DFT results

Within r²SCAN+rVV10, a free-standing (001) film of 6 cation layers cut from θ (C2/m) Al2O3 (indexed on a 11.8 × 2.9 × 5.6 Å cell, 2×1 cell, with 5 H2O taken up on each face per 34 Å² cell) (remark: not checked against measurements) is found to have an effective coordination number (ECN) in cation layer 1 from the surface, top and bottom averaged of 4.9, an effective coordination number (ECN) in cation layer 2 from the surface, top and bottom averaged of 4.9 and an effective coordination number (ECN) in cation layer 3 from the surface, top and bottom averaged of 4.9.
the gas-phase dissociation AlHF → AlF + H was studied in B2GP-PLYP-D3(BJ)//ωB97X-D3(BJ) (remark: not checked against measurements), where its bond dissociation energy (BDE) at 0 K equals 1.37 eV.
Within binary-encounter-Bethe (BEB) theory on Hartree-Fock orbitals with an ωB97M-V threshold, gaseous HfCp(OMe)3 (name: (cyclopentadienyl)trimethoxohafnium) (remark: not checked against measurements; Hartree-Fock's electronic state may differ from DFT's) is found to have a σ_ion (total, electron impact, 70 eV) of 26.8 Å², a σ_ion (total, electron impact, 100 eV) of 26.6 Å², a σ_ion (total, electron impact, 200 eV) of 21.7 Å², a σ_ion (total, electron impact, 500 eV) of 13.0 Å² and a σ_ion (total, electron impact, 1000 eV) of 7.97 Å².
Within r²SCAN-D4//ωB97X-D3(BJ), the gas-phase ion-pair formation e⁻ + AlF3(thf) → AlF3⁻ + THF⁺ + e⁻ (thf: tetrahydrofuran) (remark: not checked against measurements) is found to have a thermochemical threshold E_th(0 K) of 9.55 eV.
Within ωB97M-V//r²SCAN+rVV10, the reaction O-H* + Ru(EtCp)(NC4H4) → O-Ru(EtCp)* + pyrrole (Ru(EtCp)(NC4H4) = (ethylcyclopentadienyl)(pyrrolyl)ruthenium) on amorphous HfO2 with 6.7 OH per 100 Å² of surface (in-plane cell area 1.19 nm²) (remark: not checked against measurements; one patch of a glass that a learned potential made) is found to have a reaction energy with the products still adsorbed, referenced to the separated reactants of -0.08 eV, a reaction energy from the separated reactants to the separated products of 0.50 eV, an overall energy change from isolated reactants to isolated products (with annealing of the surface) of 0.31 eV and a product desorption energy of 0.58 eV.
Within RPBE + transition-state theory with r²SCAN vibrations, the Si adatom on the Ir/Si-terminated (010) surface of MnP-type IrSi (unreconstructed surface) (remark: the same calculation in r2SCAN missed its lab check on pure metals' adatoms; the perfect crystal would probably distort at 0 K; this ideal face wouldn't be stable in equilibrium; the crystal distorts easily, so it may depend on the cell) is found to have a log10 of the defect diffusion coefficient in cm²/s at 300 °C perpendicular to [100] of -9.6.
Within r²SCAN+rVV10, one Kr atom in amorphous AlN (at one cell's lowest site, centred 1.98 Å from the nearest atom of the undisturbed glass, closest contact Kr to N 2.63 Å, at rest) (remark: a learned potential made the glass; bonds of the glass change) is found to have a highest harmonic frequency from the guest-only partial Hessian of 210 cm^-1, an ω_harm of the guest (2nd highest mode, fixed host) of 170 cm^-1 and a guest harm. vib. freq. (3rd highest, glass fixed) of 130 cm^-1.
An O atom (in a molecule with no bond to the surface; bonded to H and C; accepting an H bond from O, donating an H bond to O) of intact adsorbed MeOH on α-cristobalite SiO2(101) with 2.4 OSiMe3 and 2.4 OH per nm² (coverage 0.61 per nm²) was studied in HSE06 ΔSCF on r²SCAN+rVV10 geometries (remark: not checked against measurements; one of several forms of this termination), where its O 1s core-level shift relative to O bonded to H and C in gas-phase methanol equals -1.30 eV.
Within scalar-relativistic ωB97M-V, an isolated pair of neutral Ag and Ba atoms (lowest electronic state found, relative to the separate atoms) (remark: not checked against measurements) is found to have an interaction energy ΔE_int at 2.4 Å of 0.142 eV and an interaction energy ΔE_int at 2.6 Å of -0.622 eV.
NH2 adsorbed on Ru(10-15) was studied in r²SCAN+rVV10//rev-vdW-DF2 (remark: the same calculation in rev-vdW-DF2 missed its lab check), where its E_f (vs. NH3(g), H2(g)) equals -1.37 eV.
Within scalar-relativistic MP2, an isolated pair of neutral P and Sn atoms (lowest electronic state found, head-on collision, by centre-of-mass energy) (remark: not checked against measurements) is found to have a r_min(E = 1 eV) of 1.786 angstrom, a r_min(E = 3 eV) of 1.707 angstrom, a r_min(E = 10 eV) of 1.547 angstrom, a r_min(E = 30 eV) of 1.323 angstrom, a r_min(E = 100 eV) of 1.036 angstrom and a r_min(E = 300 eV) of 0.800 angstrom.
The reaction SiMe3(NHSiMe3) → SiMe3* + NHSiMe3* (SiMe3(NHSiMe3) = hexamethyldisilazane) on clean (100) surface of TiN (in-plane cell area 1.16 nm²) was studied in r²SCAN+rVV10 (remark: crowded by its periodic images), where its d_TS(Si–N) of the bond cleaved in the reaction equals 2.25 angstrom, its lower bound for the imaginary normal-mode frequency of the first-order saddle point equals 149 cm^-1 and its ZPE correction to the transition-state energy, relative to the separated reactants equals 0.00 eV.
Within r²SCAN ΔSCF on r²SCAN+rVV10 geometries, a Cl atom (in Cl2HSi; bonded to Si) of reacted SiHCl3 (split into Cl2HSi (on O and Zn) and Cl (on Ga)) on bare amorphous InGaZnO4 (coverage 0.86 per nm²) (remark: not checked against measurements; one small patch, and a learned potential made the glass; other products may be lower) is found to have a Cl 2p3/2 binding energy shift relative to Cl bonded to Si in gas-phase SiHCl3 of -0.75 eV, a ΔBE_initial(Cl 2p3/2) vs. Cl bonded to Si in SiHCl3(g) of 0.29 eV and a final-state term of ΔBE(Cl 2p3/2) vs. gas-phase SiHCl3 (reference Cl bonded to Si) of -1.04 eV.
Within r2SCAN meta-GGA, an O atom (bonded to 3 Ga; 3.28 Å from the defect) at interstitial H (charge -1; as H on metal; nearest metals Zn at 1.8 Å, In at 1.9 Å, Zn at 2.8 Å, Ga at 3.0 Å and Zn at 3.2 Å) in non-crystalline In–Ga–Zn oxide with [In]:[Ga]:[Zn] = 1:2:1 (remark: not checked against measurements; a learned potential made the glass; usually not the lowest form at this charge; includes a lasting rearrangement of the glass; without the cell's charged background, about 0.2 eV higher per unit of positive charge; with the core hole its sign may differ) is found to have an initial-state O 1s core-level binding energy shift relative to the O average in the defect-free film of 0.27 eV and a defect-induced initial-state shift in the O 1s binding energy of the same atom of 0.08 eV.
the Si–Ga pair (neutral atoms, isolated) (lowest potential curve found, separated-atom asymptote set to zero) was studied in scalar-relativistic CCSD(T) (remark: not checked against measurements), where its interaction energy ΔE_int at 1.2 Å equals 28.43 eV, its interaction energy ΔE_int at 1.3 Å equals 18.85 eV, its interaction energy ΔE_int at 1.4 Å equals 12.18 eV, its interaction energy ΔE_int at 1.5 Å equals 7.515 eV, its interaction energy ΔE_int at 1.6 Å equals 4.264 eV and its interaction energy ΔE_int at 1.8 Å equals 0.558 eV.
the splitting of a free NSi2H6 molecule into neutral SiH3NSiH2 and H fragments (parent molecule: disilylaminyl radical) was studied in CCSD(T)//ωB97X-D3(BJ) (remark: not checked against measurements), where its bond dissociation energy (BDE) at 0 K equals 1.66 eV.